Computed values

HfSSe (P3m1), sheet, 1 layer by PBE (remark: doubtful) => ionization potential 5.71 eV
zinc-blende germanium carbide by PBE => longitudinal sound velocity v$_l$ (polycrystalline) 8.065 km s⁻¹, transverse acoustic velocity v$_T$ in polycrystalline form 5.057 km s⁻¹, elastic Debye temperature θ$_D$ 718.2 K
potassium hexafluoronickelate(IV) (#225) by PBEsol => static k value 5.5
Cd$_4$Hg$_2$S$_3$Se$_3$ (#156), neutral $\mathrm{Li_{i}}$ center, 36 atoms/cell by PBE+D3(BJ) (remark: doubtful) => total magnetization of the cell 0.462 Bohr magnetons, maximum local spin moment 0.061 Bohr magnetons
Cd$_3$ZnTe$_4$ (010) (#8), film thickness 6.8 Å by PBEsol => surface energy γ 0.26 J/m2
MgO (F-43m), (110) surface, 21.2 Å film by r2SCAN => mean NN distance 1.952 angstrom, film thickness measured between the outermost atomic centers 19.25 angstrom, shortest interatomic distance 1.868 angstrom
Pb$_2$SSe (11$\bar{2}$0) (#166), film thickness 6.4 Å by r2SCAN (remark: doubtful: it includes the strain energy of another functional's geometry) => surface energy γ 0.62 J/m2
Fe2CoNi (I4/mmm), (100) surface, 5.5 Å film by SevenNet-l3i5 (machine-learned potential) => surface energy γ 2.90 J/m2
Mg$_3$CdHgSSe$_4$ (#6) by PBEsol => mass per unit volume 4.623 g/cm3, mean NN distance 2.549 angstrom, a 7.291 angstrom, lattice constant b 4.226 angstrom, c 17.27 angstrom, conventional-cell β 97.91 °
silicon carbide (#38), vanadium-for-silicon substitution (next to 4 C), +3% biaxial strain in the (001) plane (indexed on the ordered cell), 1 in 16 by PBEsol => a 3.180 angstrom, lattice constant b 6.475 angstrom, c 8.804 angstrom, mean dopant–neighbour distance over the 4 closest atoms 2.046 angstrom, atomic volume change ΔΩ/Ω$_0$ -0.009 %
wurtzite AlP (P63mc), (10-10) surface, 6.7 Å film by PBE => conduction band minimum below the vacuum level 3.95 eV
Sc$_3$In$_2$Ga$_3$BAl$_3$N$_{12}$ (#143) by r2SCAN => direction-averaged hole mass m$_h$ (harmonic mean) 0.781 m_0, mixing enthalpy with respect to P31m Sc$_3$Ga$_5$BAl$_3$N$_{12}$ and P31m Sc$_3$In$_5$BAl$_3$N$_{12}$ -15.13 meV per atom